When CdHgZnS3 [Pmm2] is calculated with PBEsol (remark: doubtful), the static dielectric constant ε0 is 13.1. We ran WC on Ti3W [Amm2] (remark: doubtful: it includes the strain energy of another functional's geometry) and found that its E_form is 0.03 eV per atom. When In3Ga3PAs5 [Pmm2] is calculated with PET-OMAD-S (machine-learned potential), the min. optical phonon freq. at Γ (imag. as negative) is 42.30 cm⁻¹. When Cu2HgSnSe2Te2 [Fmm2] (+1% uniaxial strain along [010], other dimensions held) is calculated with r2SCAN+SOC, the calculated Eg is 0.00 eV.